r2SCAN on HSE06 geometries run on monoclinic HfO2 in P21/c, Sc on Hf's site next to W on Hf's site, charge +2, spin 1/2, about C1 symmetry, nucleus: Hf with 7 O at 2.04 to 2.25 Å, 2.25 Å from the atom with the most spin finished: ∫(ρ↑ − ρ↓) dV over the atom's Voronoi cell = -0.012 electrons